Calculated properties

Ti3Mo2Cu5 (P3m1) by AM05 => N(E) within ~0.2 eV of EF 0.987 states/eV per atom